Sc2Ru12P7 [P-6, hexagonal], neutral Sc vacancy (15-fold site), simulation box of 42 atoms / DFT (PBEsol) / density of electronic states g(E) within roughly 0.4 eV on either side of the Fermi level: 0.609 states/eV per atom
BaAu2Ga2 [P4/nmm, tetragonal] / r2SCAN meta-GGA / cell length a: 4.659 angstrom / lattice constant c: 10.51 angstrom
YScAgCu [P4mm, tetragonal], neutral Y antisite on the Sc site, simulation box of 32 atoms / DFT (PBEsol) / density of electronic states g(E) within roughly 0.4 eV on either side of the Fermi level: 0.819 states/eV per atom
FeCo2PtN [P4/mmm] / HISS / largest on-site spin moment: 3.229 μB
Ge5Sb3 [Pm-3m, cubic] / AM05 / B0: 71 GPa
La2Pd3RuGe4 [P-4m2, tetragonal] / DFT (PBEsol) / density of electronic states g(E) within roughly 0.4 eV on either side of the Fermi level: 0.506 states/eV per atom
Hf3TaSb4 [R3, rhombohedral] / PET-OMat-S (machine-learned potential) / V/N: 21.7 Å3/atom
AlGa4N3As2 [P1, triclinic] / DFT (PBEsol) (remark: doubtful) / one-third of the trace of the high-frequency dielectric tensor: 9.843 / mean long-wavelength refractive index: 3.137
Mg14CuAl [P-6m2, hexagonal], neutral Mg vacancy (next to 12 Mg), 48 atoms per supercell, pure elements as reference / AM05 (remark: doubtful: it includes the strain energy of another functional's geometry) / E_f: 0.87 eV
Pd2NiTe2 [Ibam, orthorhombic], (010) surface, 11.3 Å thick / r2SCAN meta-GGA / average distance from each atom to its closest neighbor: 2.590 angstrom / z_max − z_min of the slab's atomic positions: 9.113 angstrom / closest atom–atom distance: 2.530 angstrom
Zr2Co3Al [P63/mmc, hexagonal] / r2SCAN meta-GGA / cell length a: 5.075 angstrom / lattice constant c: 7.618 angstrom
W2Cr2CN3 [P-6m2] / DFT (PBEsol) / density of electronic states g(E) within roughly 0.4 eV on either side of the Fermi level: 0.545 states/eV per atom
K2SnSeTe [P21/m, monoclinic] / r2SCAN meta-GGA / V/N: 39.4 Å3/atom
In4La2PtLi [Pm, monoclinic] / HSEsol / calculated band gap: 0.00 eV
BaGa2Ge2 [Cmcm, orthorhombic] / r2SCAN meta-GGA / density of electronic states g(E) within roughly 0.2 eV on either side of the Fermi level: 0.118 states/eV per atom
Sr3BSbO3 [P63/mmc], Sn substituting for Sb, 1 in 6 / r2SCAN meta-GGA / cell length a: 5.344 angstrom / lattice constant c: 13.76 angstrom / average nearest-neighbor distance at the 8-coordinate dopant site: 3.465 angstrom / volumetric strain based on volume per atom: 0.646 %
Pd5Au2Zn2 [C2/m], (010) surface, 4.0 Å film / MACE-MPA-0 (machine-learned potential) / surface energy γ: 1.21 J m-2
W3Mo2 [R-3m], (0001) surface, 4.5 Å film / WC (remark: doubtful: it includes the strain energy of another functional's geometry) / surface energy γ: 3.84 J m-2
Pd4Cu3Ga2 [P-3m1, trigonal], (10-10) surface, 14.5 Å thick / HSE06 hybrid DFT (remark: doubtful: it includes the strain energy of another functional's geometry) / surface energy γ: 1.55 J m-2
Ga2Al3O8 [C2/m, monoclinic], P substituting for O (site 1 of 3), on 1 of 16 sublattice sites / DFT (PBEsol) / density of electronic states g(E) within roughly 0.4 eV on either side of the Fermi level: 0.101 states/eV per atom
YSc2Al3N6 [P2/m, monoclinic] / DFT-LDA (remark: doubtful: it includes the strain energy of another functional's geometry) / formation energy: -1.65 eV/atom
Tl2Se5, (010)-cut slab, ca. 12 Å thick / HSE06 hybrid DFT / IP: 4.96 eV
Zr2FeSi2 [C2/m, monoclinic] / DFT (PBEsol) / V/N: 15.7 Å3/atom
NaMgSb [P4/nmm, tetragonal], Te substituting for Sb, on 1 of 16 sublattice sites / r2SCAN meta-GGA / cell length a: 4.640 angstrom / lattice constant c: 7.653 angstrom / average nearest-neighbor distance at the 9-coordinate dopant site: 3.270 angstrom / volumetric strain based on volume per atom: 0.174 %